formula & symmetry & system & measured & functional & remark & result \\
\hline
tetragonal Pd$_2$YSi$_2$ & I4/mmm & - & - & MACE-MPA-0 (machine-learned potential) & - & V/N 17 Å³/atom \\
rhombohedral ordered In$_{0.4}$Ga$_{0.6}$N & R3m & -2.4% (0001) biaxial strain & - & SevenNet-0+D3(BJ) (machine-learned potential) & - & energy relative to the unstrained structure 15.22 meV atom⁻¹; average of the two in-plane principal stresses (tension taken as positive) -7.967 GPa \\
hexagonal AlB$_5$P$_6$ & P$\bar{6}$m2 & - & - & PBE+D3(BJ) & - & ΔH$_f$ 0.4 eV/atom \\
K2FI & P4/mmm & at 1 GPa & - & GGA-PBEsol & - & lattice parameter along the a axis 3.722 Å; length of lattice vector c 7.483 Å; density 3.590 g cm⁻³; average nearest-neighbor distance 3.145 Å; avg. NN distance at the F site (8 neighbors) 3.050 Å \\
zinc-blende AlP & - & +1.2% (110) biaxial strain & unstrained AlP (F-43m): smallest direct gap 3.6 eV (298 K, at zone centre) & GGA-PBE & - & calculated minimum vertical band gap 2.812 eV \\
orthorhombic Ta$_5$Zr$_2$TiSi$_4$ & Cmm2 & - & - & LDA & - & D(E) averaged from about 0.4 eV below to about 0.4 eV above E$_F$ 0.609 states/eV per atom \\
cubic NbDySrBaO$_6$ & F$\bar{4}$3m & - & - & GGA-PBE & - & V/N 15 Å³/atom \\
α-GeTe & - & -1.5% (0001) biaxial strain & unstrained GeTe (R3m): optical gap 0.8 eV (crystalline, approximate absorption edge, probably Burstein-shifted above the true gap) & revPBE & - & calculated energy gap 0.6 eV \\
1H-AlCaSi & P$\bar{6}$m2 & +1% (0001) biaxial strain & - & GGA-PBE & - & wavenumber of the lowest-lying optical phonon at the Brillouin zone centre (negative if imaginary) 107.1 cm^-1 \\
B2 RbCl & - & - & RbCl (Fm-3m): band gap 8.3 eV & GW (G0W0@LDA) & - & calculated minimum vertical band gap 7.871 eV \\
tetragonal AlNaTe$_2$ & I4/mcm & - & - & PET-OMAD-S+D3(BJ) (machine-learned potential) & - & C44 15.88 GPa; Poisson's ratio (Hill) 0.299 \\
MgAl3 & Cmmm & -3% biaxial strain in the (001) plane & - & GGA-PBEsol & - & V/N 17 Å³/atom \\
BiSb$_3$Se$_3$Te$_3$ & - & two-dimensional (2D) nanosheet, uniaxial ΔL/L$_0$ = +1% along the in-plane direction orthogonal to a shortest lattice vector & - & LDA & doubtful & ionisation energy 5.8 eV \\
Ta7WC6Si2 & Cm & -1.6% uniaxial strain along [001] & - & GGA-PBEsol & - & D(E) averaged from about 0.4 eV below to about 0.4 eV above E$_F$ 0.378 states/eV per atom \\
monoclinic ordered W$_{0.5}$Mo$_{0.5}$O$_3$ & P2$_1$/m & -1% (001) biaxial strain & - & GGA-PBE & - & calculated energy gap 1.1 eV \\
tetragonal TiNbPb$_2$O$_6$ & P4/mmm & (110) plane strained biaxially by +3.6%, remaining dimensions unchanged & - & LDA & - & average nearest-neighbor distance 2.164 Å; distance from titanium to the closest atom in its first coordination shell 2.013 Å; distance from Ti to its farthest first-shell neighbor 2.037 Å \\